Simulation summary

tetragonal Zn₂Co₄Gd₃Si₆ [I4/mmm] by r²SCAN -> atomic volume 16 Å³ per atom